{"compound": "monoclinic KErP2S7", "space_group": "P21/c", "method": "r²SCAN", "average volume of potassium atoms by Bader partitioning [Å^3]": 22.6, "average volume of erbium atoms by Bader partitioning [Å^3]": 15.1, "average volume of phosphorus atoms by Bader partitioning [Å^3]": 10.0, "average volume of sulfur atoms by Bader partitioning [Å^3]": 29.6}
{"compound": "tetragonal Ni2MnAl", "space_group": "P4/mmm", "method": "r²SCAN", "cell volume per atom [Å3/atom]": 12.0}
{"compound": "monoclinic ZrB12H12", "space_group": "C2/c", "method": "r²SCAN", "magnetization M [μ_B/atom]": 0.00}
{"compound": "Ti8C3N4", "space_group": "C2/m", "method": "r²SCAN", "L* value": 75, "CIELAB a*": 5, "CIELAB b*": 10, "C* (CIELAB color)": 11}
{"compound": "trigonal LaPdAuSn", "space_group": "P-3m1", "method": "r²SCAN", "compression modulus [GPa]": 87}
{"compound": "Y2Pd8As", "space_group": "P4/mmm", "method": "r²SCAN", "mean Bader charge on yttrium atoms [e]": 1.74, "mean Bader charge on palladium atoms [e]": -0.45, "mean Bader charge on arsenic atoms [e]": 0.15}
{"compound": "orthorhombic SrRh2Si", "space_group": "Pmmn", "method": "r²SCAN", "R(450 nm) [%]": 44, "R(550 nm) [%]": 49, "R(633 nm) [%]": 56, "R(650 nm) [%]": 56}
{"compound": "rhombohedral Zr2(PO4)3", "space_group": "R-3c", "method": "r²SCAN", "magnetization M [μ_B/atom]": 0.06}